Formula & Space group & System & Method & Longitudinal modulus M passed to AMSET [GPa] \\
\hline
HgCd4Te5 & R3m & temperature: 600, bands: hse06, carriers: holes, doping: 19 & strained cells' stresses (r2SCAN+rVV10) & 61 \\
CaInBr3 & Cmcm & - & strained cells' stresses (r2SCAN) & 31 \\
PbIn2S4 & Pnma & - & strained cells' stresses (r2SCAN+rVV10) & 108 \\
Li2Tl2GeTe4 & Fmm2 & - & strained cells' stresses (r2SCAN+rVV10) & 43 \\
Rb2As3 & Fmmm & - & strained cells' stresses (r2SCAN+rVV10) & 27 \\
In4Se3 & Pnnm & temperature: 300, bands: hse06, carriers: holes, doping: 19 & strained cells' stresses (r2SCAN+rVV10) & 58 \\
I-Cu2WSe4 & - & - & strained cells' stresses (r2SCAN+rVV10) & 55 \\
skippenite (Bi2TeSe2) & - & - & strained cells' stresses (r2SCAN+rVV10) & 59 \\